First-principles data

Task: estimate the LDA result for Al₄NAsSb₂ (space group R3m) (fixed Ga₄NAsSb₂ cell).
Answer: mean distance to the closest neighbouring atom 2.300 angstrom and average distance from the Al site to its first coordination shell 2.393 angstrom

Task: estimate the GGA-PBEsol result for A-type yttrium sesquioxide ((112̄0) plane strained biaxially by +3%, remaining dimensions unchanged).
Answer: mean distance to the closest neighbouring atom 2.290 angstrom, shortest Y–neighbor distance in the first coordination shell 2.217 angstrom and maximum distance from Y to its first-shell neighbors 2.654 angstrom

Q: What does GGA-PBEsol give for NiO (nickelous oxide) (space group R3̄m) ([11̄00]–[0001] shear strain: +5.4%)?
A: The mean distance to the closest neighbouring atom is 2.034 angstrom, the shortest O–neighbor distance in the first coordination shell is 2.034 angstrom and the maximum distance from O to its first-shell neighbors is 2.112 angstrom.

Task: estimate the GGA-PBEsol result for TeMoO₆ (space group Pmm2) (fixed WMoO₆ cell).
Answer: mean distance to the closest neighbouring atom 1.853 angstrom and average of the 5 shortest interatomic distances from the Te site 1.905 angstrom

Task: estimate the r²SCAN result for Ge2BiSbTe5 (space group Cm) (-2.25% biaxial strain in the (001) plane, other dimensions held).
Answer: mean distance to the closest neighbouring atom 2.807 angstrom, shortest Ge–neighbor distance in the first coordination shell 2.726 angstrom and maximum distance from Ge to its first-shell neighbors 3.322 angstrom

Q: What does GGA-PBEsol give for PtTiCa₂O₆ (space group C2/m) ((010) plane strained biaxially by +1%, remaining dimensions unchanged)?
A: The mean distance to the closest neighbouring atom is 2.058 angstrom, the shortest Ti–neighbor distance in the first coordination shell is 1.943 angstrom and the maximum distance from Ti to its first-shell neighbors is 2.016 angstrom.

Q: What does r²SCAN give for C40 VSi2 (space group P6422) (-2.4% uniaxial strain along [11-20], other dimensions held)?
A: The mean distance to the closest neighbouring atom is 2.463 angstrom, the shortest Si–neighbor distance in the first coordination shell is 2.455 angstrom and the maximum distance from Si to its first-shell neighbors is 2.654 angstrom.

Q: What does GGA-PBEsol give for Mn₃Ba₂As₂O₂ (space group I4̄m2) (uniaxial ε_[110] = -3%, ε⊥ = 0)?
A: The mean distance to the closest neighbouring atom is 2.352 angstrom, the shortest Ba–neighbor distance in the first coordination shell is 2.710 angstrom and the maximum distance from Ba to its first-shell neighbors is 2.718 angstrom.

Task: estimate the r²SCAN result for BaCaTi2O6 (space group P4/mmm) (+4.5% biaxial strain in the (110) plane, other dimensions held).
Answer: mean distance to the closest neighbouring atom 2.163 angstrom, shortest O–neighbor distance in the first coordination shell 1.963 angstrom and maximum distance from O to its first-shell neighbors 2.138 angstrom

Task: estimate the PBE+D3(BJ) result for a sheet of In6GeSSe4.
Answer: mean distance to the closest neighbouring atom 2.633 angstrom, lattice parameter a 4.012 angstrom, b-axis length 11.75 angstrom and average of the 3 shortest interatomic distances from the Ge site 2.667 angstrom

Task: estimate the GGA-PBEsol result for PtSnS₄ (space group Imma) ([100]–[010] shear strain: +1.5%).
Answer: mean distance to the closest neighbouring atom 2.410 angstrom, shortest Sn–neighbor distance in the first coordination shell 2.552 angstrom and maximum distance from Sn to its first-shell neighbors 2.580 angstrom

Q: What does GGA-PBEsol give for Ta₃LaPb₃O₁₂ (space group R3m) (uniaxial ε_[0001] = +2%, ε⊥ = 0)?
A: The mean distance to the closest neighbouring atom is 2.070 angstrom, the shortest Pb–neighbor distance in the first coordination shell is 2.440 angstrom and the maximum distance from Pb to its first-shell neighbors is 3.067 angstrom.

Task: estimate the GGA-PBE result for YBi2 (space group Cmce) (on the lattice of LaBi2).
Answer: mean distance to the closest neighbouring atom 3.223 angstrom and average of the 9 shortest interatomic distances from the Y site 3.465 angstrom

Q: What does GGA-PBEsol give for ZnMg₂O₃ (space group I4/mmm) (uniaxial ε_[100] = +1.6%, ε⊥ = 0)?
A: The mean distance to the closest neighbouring atom is 2.107 angstrom, the shortest O–neighbor distance in the first coordination shell is 2.097 angstrom and the maximum distance from O to its first-shell neighbors is 2.136 angstrom.

Q: What does GGA-PBEsol give for an atomically thin sheet of Sn₃Se₅S (in-plane strain: +2%, biaxial)?
A: The mean distance to the closest neighbouring atom is 2.675 angstrom, the height difference Δz between the highest and lowest atoms is 3.140 angstrom, the shortest Sn–neighbor distance in the first coordination shell is 2.614 angstrom and the maximum distance from Sn to its first-shell neighbors is 2.736 angstrom.

Q: What does GGA-PBEsol give for SnZnMgSe₄ (space group I4̄) ([001]–[100] shear strain: +0.75%)?
A: The mean distance to the closest neighbouring atom is 2.484 angstrom, the shortest Sn–neighbor distance in the first coordination shell is 2.554 angstrom and the maximum distance from Sn to its first-shell neighbors is 2.557 angstrom.

Task: estimate the GGA-PBE result for an atomically thin sheet of MoWO₆ (in-plane strain: -0.75%, biaxial).
Answer: mean distance to the closest neighbouring atom 1.800 angstrom, height difference Δz between the highest and lowest atoms 6.547 angstrom, shortest Mo–neighbor distance in the first coordination shell 1.674 angstrom and maximum distance from Mo to its first-shell neighbors 1.674 angstrom

Q: What does GGA-PBEsol give for Ge₂ZrTiO₆ (space group R3m) (uniaxial ε_[0001] = +2.4%, ε⊥ = 0)?
A: The mean distance to the closest neighbouring atom is 1.946 angstrom, the shortest Zr–neighbor distance in the first coordination shell is 1.987 angstrom and the maximum distance from Zr to its first-shell neighbors is 2.258 angstrom.

Task: estimate the GGA-PBEsol result for Zn₂SeTe (space group R3m) ((0001) plane strained biaxially by +1.5%, remaining dimensions unchanged).
Answer: mean distance to the closest neighbouring atom 2.511 angstrom, shortest Te–neighbor distance in the first coordination shell 2.606 angstrom and maximum distance from Te to its first-shell neighbors 2.641 angstrom

Task: estimate the GGA-PBE result for Zn₂CdMgSe₄ (space group P3m1) (fixed MgCdZn₂S₄ cell).
Answer: mean distance to the closest neighbouring atom 2.410 angstrom and average of the 4 shortest interatomic distances from the Se site 2.443 angstrom

Task: estimate the r²SCAN+rVV10 result for PdHfSe₄ (space group P2/m) (fixed HfPdTe₄ cell).
Answer: mean distance to the closest neighbouring atom 2.622 angstrom and average of the 3 shortest interatomic distances from the Se site 2.667 angstrom

Q: What does GGA-PBE give for an atomically thin sheet of FeI₂ (iron diiodide) (in-plane strain: +2%, biaxial) (remark: not the ground state)?
A: The mean distance to the closest neighbouring atom is 2.848 angstrom, the height difference Δz between the highest and lowest atoms is 3.166 angstrom, the shortest Fe–neighbor distance in the first coordination shell is 2.848 angstrom and the maximum distance from Fe to its first-shell neighbors is 2.848 angstrom.

Task: estimate the GGA-PBEsol result for Zn₃CuNi₂ (space group P4/mmm) ((110) plane strained biaxially by +2%, remaining dimensions unchanged).
Answer: mean distance to the closest neighbouring atom 2.513 angstrom, shortest Cu–neighbor distance in the first coordination shell 2.600 angstrom and maximum distance from Cu to its first-shell neighbors 2.699 angstrom

Q: What does GGA-PBE give for PtCo₅Ti₄ (space group P4/mmm) ((001) plane strained biaxially by +3%, remaining dimensions unchanged)?
A: The mean distance to the closest neighbouring atom is 2.549 angstrom, the shortest Pt–neighbor distance in the first coordination shell is 2.704 angstrom and the maximum distance from Pt to its first-shell neighbors is 3.117 angstrom.

Task: estimate the GGA-PBEsol result for MgCd3SSe3 (space group R3m) (+5.4% shear strain between [1-100] and [11-20]).
Answer: mean distance to the closest neighbouring atom 2.566 angstrom, shortest S–neighbor distance in the first coordination shell 2.527 angstrom and maximum distance from S to its first-shell neighbors 2.575 angstrom

Q: What does GGA-PBEsol give for an atomically thin sheet of GeSb₂STe₃ (+1.6% uniaxial strain along the shortest lattice vector)?
A: The mean distance to the closest neighbouring atom is 2.871 angstrom, the height difference Δz between the highest and lowest atoms is 10.37 angstrom, the shortest Ge–neighbor distance in the first coordination shell is 2.771 angstrom, the maximum distance from Ge to its first-shell neighbors is 2.788 angstrom and the in-plane lateral strain is -0.394 %.

Task: estimate the GGA-PBEsol result for an atomically thin sheet of Sn₂SSe.
Answer: mean distance to the closest neighbouring atom 2.628 angstrom, height difference Δz between the highest and lowest atoms 2.755 angstrom, lattice parameter a 4.134 angstrom, b-axis length 4.229 angstrom and average of the 3 shortest interatomic distances from the Sn site 2.757 angstrom

Q: What does GGA-PBE give for an atomically thin sheet of MoReSe₄?
A: The mean distance to the closest neighbouring atom is 2.523 angstrom, the height difference Δz between the highest and lowest atoms is 3.575 angstrom, the lattice parameter a is 3.247 angstrom, the b-axis length is 5.786 angstrom and the average of the 6 shortest interatomic distances from the Re site is 2.531 angstrom.

Task: estimate the GGA-PBEsol result for Sn₂GeSi₅ (space group Cm) (uniaxial ε_[100] = +2%, ε⊥ = 0).
Answer: mean distance to the closest neighbouring atom 2.450 angstrom, shortest Si–neighbor distance in the first coordination shell 2.391 angstrom and maximum distance from Si to its first-shell neighbors 2.592 angstrom

Task: estimate the GGA-PBEsol result for Mg₂PBr (space group P6̄m2) ([11̄00]–[112̄0] shear strain: +3%).
Answer: mean distance to the closest neighbouring atom 2.636 angstrom, shortest Mg–neighbor distance in the first coordination shell 2.631 angstrom and maximum distance from Mg to its first-shell neighbors 2.665 angstrom

Task: estimate the GGA-PBE result for Ta (elemental tantalum) (space group Im3̄m) ([110]–[001] shear strain: +1.12%).
Answer: mean distance to the closest neighbouring atom 2.859 angstrom, shortest Ta–neighbor distance in the first coordination shell 2.859 angstrom and maximum distance from Ta to its first-shell neighbors 2.890 angstrom

Q: What does GGA-PBE give for CaZrO₃ (calcium zirconium trioxide) (space group Pm3̄m) (fixed CaTiO₃ cell)?
A: The mean distance to the closest neighbouring atom is 2.102 angstrom and the average of the 6 shortest interatomic distances from the Zr site is 1.941 angstrom.